First-principles data

Calculations on the 193Ir Mössbauer spectrum of Nb2IrTe6 (C2/m) with r2SCAN+rVV10 yield a Mössbauer quadrupole splitting of iridium of -1.98 mm/s, a V_zz at the Ir nucleus of -12.3 ×10²¹ V/m² and an Ir quadrupolar asymmetry parameter η_Q of 0.49.
Calculations on the 197Au nuclear gamma resonance (NGR) spectrum of AuTi₆Sb (Pm3̄, No. 200) with r²SCAN yield a Mössbauer quadrupole splitting of gold of -0.05 mm/s, a V_zz at the Au nucleus of -0.45 ×10²¹ V/m² and an Au quadrupolar asymmetry parameter η_Q of 0.00.
Calculations on the 193Ir nuclear gamma resonance (NGR) spectrum of In₃PdIr₂Y₃ (P6̄2m, No. 189) with r²SCAN yield a Mössbauer quadrupole splitting of iridium of 4.80 mm/s, a V_zz at the Ir nucleus of 31.1 ×10²¹ V/m² and an Ir quadrupolar asymmetry parameter η_Q of 0.00.
With r²SCAN, we obtain for the 193Ir nuclear gamma resonance (NGR) spectrum of IrRh₂ZrB (P4/mmm, No. 123) a Mössbauer quadrupole splitting of iridium of -2.79 mm/s, a V_zz at the Ir nucleus of -18.1 ×10²¹ V/m² and an Ir quadrupolar asymmetry parameter η_Q of 0.00.